DFT results

Th2CeO4S2 [I4/mmm, No. 139] was studied in HSE06, where its calculated bandgap energy equals 1.57 eV.

Ta4AsTe4 [P4/mcc] was studied in r2SCAN+rVV10, where its Ta EFG V_zz equals 26.07 10²¹ V/m², its asymmetry parameter of the electric field gradient at the tantalum site equals 0.11, its highest nuclear quadrupole resonance (NQR) frequency of ¹⁸¹Ta equals 427.7 MHz and its ¹⁸¹Ta quadrupole coupling constant equals 1998.4 MHz.